Simulation summary

monoclinic La3Pt4Ge2 (C2/m)
functional: DFT (r2SCAN)
electronic DOS in a window of about ±0.2 eV centered on the Fermi energy: 0.619 states/eV per atom

Ba2CaRuSe6 (C2/m)
functional: DFT (PBEsol)
electronic DOS in a window of about ±0.4 eV centered on the Fermi energy: 0.677 states/eV per atom
spin polarization near the Fermi level: -2.06 %
maximum spin magnetic moment on a single atom: 0.075 μB

Hf5MoN6 (P-6m2), neutral Hf-on-Mo antisite, 48-atom cell, from the pure elements
functional: hybrid DFT (HSE06)
remark: doubtful: it includes the strain energy of another functional's geometry
formation energy: -5.2 eV

rhombohedral Sc4PtZn2Ga (R-3m)
functional: vdW-DF3-opt1
electronic DOS in a window of about ±0.4 eV centered on the Fermi energy: 0.628 states/eV per atom

monoclinic Mg4CdHg5S2Se8 (Pm)
functional: DFT (PBEsol)
highest zone-center phonon frequency of the computed cell: 297.2 1/cm
50th-percentile optical transition energy: 3.739 eV
enthalpy of mixing ΔH_mix from the R3m end members Mg2Cd3SSe4 and Mg2Hg3SSe4: 1.456 meV atom⁻¹

(1 1 0)-oriented tetragonal In2GaTe3 surface (I4/mmm), 12.1 Å thick
functional: DFT (LDA)
remark: doubtful
electronic DOS in a window of about ±0.2 eV centered on the Fermi energy: 0.407 states/eV per atom

Sc2ZrCo3 (P4/mmm), (101) surface, 11.8 Å film
functional: HSEsol
remark: doubtful: it includes the strain energy of another functional's geometry
E_surf: 2.3 J/m²

(0 1 0)-oriented orthorhombic NbCoGe surface (Pnma), 7.4 Å thick
functional: hybrid DFT (HSE06)
calculated band gap: 0.0 eV

β-yttrium disilicate, point defect Re_Si, 1 out of 6
functional: DFT (r2SCAN)
calculated maximum gap around the Fermi energy: 2.830 eV
calculated E_gap (HOMO-LUMO): 1.024 eV

rhombohedral Mn2AuC (R-3m)
functional: DFT (PBEsol)
electronic DOS in a window of about ±0.2 eV centered on the Fermi energy: 0.678 states/eV per atom
average Fermi velocity: 2.953 10⁵ m/s
spin polarization near the Fermi level: -10.74 %
maximum spin magnetic moment on a single atom: 2.222 μB

α-germanium telluride, point defect Cr_Ge, with 12.5% chromium
functional: DFT (r2SCAN)
cell parameter a: 4.176 Å
c lattice constant: 10.69 Å
⟨dNN⟩ (dopant site, 6-fold coordination): 2.935 Å
relative variation of the volume per atom: -3.847 %

monoclinic TiSnPtS6 (Cm), sheet, 1-layer slab
functional: rVV10
E_vac − E_VBM: 6.3 eV

(10-10)-oriented rhombohedral Mg5Zn surface (R32), 4.6 Å thick
functional: DFT (r2SCAN)
calculated band gap: 0.0 eV

In5P2Sb3, (010) film, about 9 Å thick, orientation given in the ordered crystal's axes, with gallium in place of the outermost indium
functional: DFT (r2SCAN)
electron work function: 4.8 eV

Pt8Sn (I4/mmm), (110) surface, 11.8 Å film
functional: TASK
calculated band gap: 0.0 eV

SbAsO3, point defect As_Sb[0] in a sheet, supercell size: 30 atoms
functional: DFT (LDA)
remark: doubtful
electron affinity (EA): 2.1 eV